Calculated properties

With PBE0-D3(BJ)/SMD//B3LYP-D4 with no outer waters, we obtain for the aqueous conversion of [Zn(C2H5O7P2)(H2O)4]⁻ (octahedral, singlet, ligand bound by 2 phosphoryl O, protonated at alcohol O and phosphoryl O) to [Zn(C2H5O7P2)(H2O)3]⁻ (trigonal bipyramidal, singlet, ligand bound by 2 phosphoryl O, protonated at alcohol O and phosphoryl O) (balanced by liquid water; ligand, in any protonation state: 1-hydroxyethane-1,1-diphosphonate) (remark: not checked against measurements) a ΔG° at 25 °C of 3.6 kJ mol⁻¹.
Calculations on the aqueous conversion of [Co(C2H7NO)(H2O)4]²⁺ (octahedral, quartet, ligand bound by 1 alcohol OH and 1 amine N, protonated at coordinated alcohol O) to [Co(C2H7NO)(H2O)3]²⁺ (trigonal bipyramidal, quartet, ligand bound by 1 alcohol OH and 1 amine N, protonated at coordinated alcohol O) (balanced by liquid water; ligand, in any protonation state: ethanolamine) with PBE0-D3(BJ)/SMD//B3LYP-D4 with no outer waters (remark: not checked against measurements) yield a ΔG° at 25 °C of 16.7 kJ mol⁻¹.